Compound  Functional  Remark  Energy barrier for the surface reaction from the adsorbed initial state [eV]
Mo(CO)4* → Mo(CO)3* + CO* on the Si-terminated (10-11) surface of hexagonal MoSi2  rev-vdW-DF2  this method missed its lab check  0.52